Simulation summary

NbWS2Se2 (space group P3m1), P substituting for Se (next to 3 Nb), 1 in 8 | PBE+D3(BJ) | a: 3.281 Å | c lattice constant: 12.26 Å | ⟨dNN⟩ (dopant site, 3-fold coordination): 2.456 Å | change in average atomic volume: -0.924 %